First-principles data

orthorhombic Sr₂ZnAl₃ (Pmm2)
functional: r2SCAN
width of hyperbolic range: 0.00 eV
mean interband ε2 from 800 to 2500 nm: 18

Co3Si (Pmmn)
functional: r2SCAN
width of hyperbolic range: 0.00 eV
mean interband ε2 from 800 to 2500 nm: 43

tetragonal Rh₂ZnSn₂ (P4/mbm)
functional: r2SCAN
width of hyperbolic range: 0.00 eV
mean interband ε2 from 800 to 2500 nm: 29

orthorhombic FeCo₃ (Immm)
functional: r2SCAN
width of hyperbolic range: 0.00 eV
mean interband ε2 from 800 to 2500 nm: 19

orthorhombic Y₃MgRhPt₂Zn₂ (Amm2)
functional: r2SCAN
width of hyperbolic range: 0.00 eV
mean interband ε2 from 800 to 2500 nm: 44

orthorhombic V₆Mo₅Pd (Immm)
functional: r2SCAN
width of hyperbolic range: 0.00 eV
mean interband ε2 from 800 to 2500 nm: 75

tetragonal Mg₄CuIn₃ (P4/mmm)
functional: r2SCAN
width of hyperbolic range: 0.00 eV
mean interband ε2 from 800 to 2500 nm: 42

orthorhombic Sr₃Zn₉In₂ (Immm)
functional: r2SCAN
width of hyperbolic range: 0.00 eV
mean interband ε2 from 800 to 2500 nm: 50

tetragonal CaAgZnGa₂ (I4̄m2)
functional: r2SCAN
width of hyperbolic range: 0.00 eV
mean interband ε2 from 800 to 2500 nm: 18

Sr3Rh3Cu8 (Immm)
functional: r2SCAN
width of hyperbolic range: 0.00 eV
mean interband ε2 from 800 to 2500 nm: 33

orthorhombic Sr₂Pt₃Al₅ (Ibam)
functional: r2SCAN
width of hyperbolic range: 0.00 eV
mean interband ε2 from 800 to 2500 nm: 41

tetragonal La₂AuZn₃Al₄ (P4̄m2)
functional: r2SCAN
width of hyperbolic range: 0.00 eV
mean interband ε2 from 800 to 2500 nm: 28

SmPd2Si (Pnma)
functional: r2SCAN
width of hyperbolic range: 0.00 eV
mean interband ε2 from 800 to 2500 nm: 32

orthorhombic Sc₂ZrPd₃ (Cmmm)
functional: r2SCAN
width of hyperbolic range: 0.00 eV
mean interband ε2 from 800 to 2500 nm: 19

orthorhombic Ca₂Au₃Zn (Pmm2)
functional: r2SCAN
width of hyperbolic range: 0.74 eV
mean interband ε2 from 800 to 2500 nm: 18

monoclinic CoRuP₄ (P2/m)
functional: r2SCAN
width of hyperbolic range: 0.17 eV
mean interband ε2 from 800 to 2500 nm: 3.4

Ti5Mo4In (P4/mmm)
functional: r2SCAN
width of hyperbolic range: 0.00 eV
mean interband ε2 from 800 to 2500 nm: 44

monoclinic Ca₃Pd₄Ga₇ (C2/m)
functional: r2SCAN
width of hyperbolic range: 0.00 eV
mean interband ε2 from 800 to 2500 nm: 51

CaIn6Bi (Cmmm)
functional: r2SCAN
width of hyperbolic range: 0.00 eV
mean interband ε2 from 800 to 2500 nm: 79

trigonal YMg₂P₂ (P3̄m1)
functional: r2SCAN
width of hyperbolic range: 0.98 eV
mean interband ε2 from 800 to 2500 nm: 3.5

tetragonal Cu₁₅Zn₄Si (P4/mmm)
functional: r2SCAN
width of hyperbolic range: 0.00 eV
mean interband ε2 from 800 to 2500 nm: 21

orthorhombic Ta₅Nb₆Pt (Immm)
functional: r2SCAN
width of hyperbolic range: 0.00 eV
mean interband ε2 from 800 to 2500 nm: 52

Y2Au4Ga3Al (P-4m2)
functional: r2SCAN
width of hyperbolic range: 0.00 eV
mean interband ε2 from 800 to 2500 nm: 25

tetragonal LaZn₂Ge₂ (I4/mmm)
functional: r2SCAN
width of hyperbolic range: 0.50 eV
mean interband ε2 from 800 to 2500 nm: 27